Computed values

| compound | space group | case | method | ΔEf [eV atom⁻¹] |
|---|---|---|---|---|
| Ni5Au7AgIn3 | Amm2 | - | MACE-MPA-0 (machine-learned potential) | 0.0 |
| LiIrAl2 | Fm-3m | - | MACE-MPA-0 (machine-learned potential) | -0.7 |
| RbAu3NI | P3m1 | - | GGA-PBEsol | 0.1 |
| HfNbVMoO8 | Pmmm | - | GGA-PBEsol | -2.5 |
| CaCdSi2O6 | C2/c | - | r2SCAN+rVV10 | -2.8 |
| DyVB4 | Pbam | - | GGA-PBE | -0.7 |
| Sn2PbSi | R3m | - | r²SCAN | 0.2 |
| La2ZnSnO6 | P4/mmm | - | SevenNet-l3i5 (machine-learned potential) | -2.3 |
| AgFeP | P-62m | - | GGA-PBE | 0.4 |
| IrPtPd2Si4 | Pm | - | PET-OMat-S (machine-learned potential) | -0.6 |
| HfWSiGe | Pmmm | - | PET-OMAD-S (machine-learned potential) | -0.2 |
| SnSe | - | sheet | GGA-PBEsol | -0.3 |